DFT results

Ta2Mo2S7Te (space group P3m1) was studied in r2SCAN+D3(BJ), where its density of states N(E) averaged over approximately E_F ± 0.4 eV equals 0.387 states/eV per atom.
Mo substituting for Cu in PtCu3 (space group Pm-3m, No. 221) (1-in-24 replacement) was studied in rev-vdW-DF2, where its density of states N(E) averaged over approximately E_F ± 0.4 eV equals 0.399 states/eV per atom.
Within DFT-PBEsol, Cu substituting for Pd in K2PdS2 (space group Immm, No. 71) (1-in-7 replacement) (remark: doubtful) is found to have a computed widest band gap in the vicinity of the Fermi level of 0.283 eV.
Within PBEsol+DMFT, N substituting for C in V4AlC2P (space group P-6m2, No. 187) (1-in-8 replacement) is found to have a maximum long-time d-shell magnetic moment in the paramagnetic phase of 0.169 Bohr magnetons and an instantaneous d-shell moment (maximum over sites) of 1.805 Bohr magnetons.
Mo substituting for Hf (13-fold site) in Hf3Cu (space group P4/mmm) (1 in 24) was studied in DFT-HSE06, where its density of states N(E) averaged over approximately E_F ± 0.4 eV equals 0.663 states/eV per atom.
Within r2SCAN+rVV10, S substituting for O in K2H2MnOF5 (space group P21/m, No. 11) (1-in-4 replacement) (remark: not the ground state) is found to have a net spin magnetic moment per cell of 16 Bohr magnetons and a maximum local spin moment of 3.434 Bohr magnetons.
Sn substituting for Sb (site 3 of 4) in In3AlAs2Sb2 (space group Cm, No. 8) (1-in-8 replacement) was studied in DFT-r2SCAN, where its a equals 29.05 Å, its unit-cell edge length b equals 4.364 Å, its lattice parameter c equals 7.665 Å, its mean distance between the dopant and its 4 nearest neighbours equals 2.745 Å and its per-atom volume change ΔV/V_0 equals -0.023 %.
A neutral Se vacancy (site 2 of 2) in Sn6As2Se3S (space group P-1) (36-atom cell, from the pure elements) was studied in DFT-r2SCAN, where its energy of formation equals 1.00 eV.
Sn substituting for Ge (site 1 of 6) in germanium disulfide (GeS2) (space group Pc, No. 7) (1-in-12 replacement) was studied in GW (G0W0@r2SCAN), where its computed widest band gap in the vicinity of the Fermi level equals 4.154 eV and its computed occupied-unoccupied gap equals 4.154 eV. Experiment gives undoped GeS2 (phase not stated) a band gap of 3.4 eV.
Cd substituting for In in ScIn2N3 (space group Immm, No. 71) (1-in-10 replacement) was studied in DFT-PBEsol, where its computed widest band gap in the vicinity of the Fermi level equals 0.855 eV and its computed occupied-unoccupied gap equals 0.000 eV.
Ca substituting for Te in TeO3 (space group R-3c) (1 in 8) was studied in optB88-vdW (remark: doubtful: it includes the strain energy of another functional's geometry), where its substitution energy equals 1.58 eV.
Within rSCAN, neutral Si on the Sn site (site 2 of 3) in Sn3Ge2Si3 (space group Pmm2, No. 25) (32 atoms per supercell, pure elements as reference) is found to have an energy of formation of -0.03 eV.